First-principles data

DFT-HSE06 gives RbBa$_{3}$N$_{3}$Te$_{3}$ (P2$_{1}$/m) a calculated minimum direct band gap of 2.42 eV.
DFT-HSE06 gives CdI (P-3m1) a calculated band-gap energy of 2.55 eV.
r²SCAN with spin-orbit coupling predicts that WSc$_{6}$O$_{12}$ (R-3) has a valence-band-edge spin splitting calculated with r²SCAN of 0.000 meV, a r2SCAN-calculated Rashba SOC parameter α of the VB edge of 0.00 eV Å, a conduction-band-edge spin splitting calculated with r²SCAN of 0.000 meV, a r2SCAN Rashba coefficient α$_{R}$ at the CBM of 0.00 eV Å and a valence-band-edge valley splitting calculated with r²SCAN of 0.000 meV.
DFT-r2SCAN predicts that Rb$_{3}$MgP$_{3}$H$_{4}$O$_{4}$ (P-1) has a calculated minimum direct band gap of 2.49 eV.
VASP (PBEsol with hybrid band edges) predicts that MoS2, doped with 10^17.85 cm⁻³ P, grown at 680 °C with anion share 0.65 (remark: an upper limit) has a base-10 logarithm of the compensating charge per cubic centimeter of 12.
DFT-r2SCAN predicts that ZnBF$_{5}$ (C2/c) has a calculated density of 3.25 g/cm³, a signed distance to the hull of all other phases (positive above) of -29 meV atom⁻¹ and a cohesive energy (E$_{coh}$) of 4.57 eV per atom.
r²SCAN+rVV10 predicts that SnBaPoO$_{6}$ (P312) has a calculated density of 6.26 g/cm³, a signed distance to the hull of all other phases (positive above) of 46 meV atom⁻¹ and a cohesive energy (E$_{coh}$) of 4.57 eV per atom.
DD-r²SCANH with spin-orbit coupling gives ThAl$_{2}$CaO$_{6}$ (P2$_{1}$/m) a calculated band-gap energy of 7.46 eV.
RPBE gives AuPt$_{4}$U(111) (F-43m) an energy of hydrogen adsorption with the revised Perdew–Burke–Ernzerhof (RPBE) functional of -0.57 eV, a RPBE adsorption energy of CO of -1.81 eV and a ΔE_H* − ΔE_CO* from RPBE of 1.24 eV.
optB86b-vdW gives Sc2AsI2 (R-3m) a calculated density of 5.08 g/cm³, a signed distance to the hull of all other phases (positive above) of -78 meV atom⁻¹ and a density of states at the Fermi level of 0.35 per eV per atom.
DFT-r2SCAN gives Pd$_{3}$Te$_{2}$(10-11) (R32) a γ$_{surf}$ of 0.55 J/m2.
r²SCAN+rVV10 gives calcium metavanadate (C2/m) a V/N of 13.4 Å³/atom.
DFT-r2SCAN gives CuPtPd (P-3m1) a V/N of 14.0 Å³/atom.
the study of a defect (r²SCAN+rVV10, against HSE06's band edges) predicts that H at an interstitial site in lead diiodide (R3m) has a ΔH$_{f}$ of the defect at E$_{F}$ = E$_{VBM}$ + E$_{g}$/2 in its most favorable growth limit of 1.10 eV.
r²SCAN+rVV10 predicts that Pt$_{2}$HfY (Pmmn) has an E$_{form}$ of -1.22 eV per atom.
DFT-HSE06 predicts that TlSbO$_{3}$ (Fd-3m) has a calculated band-gap energy of 0.67 eV.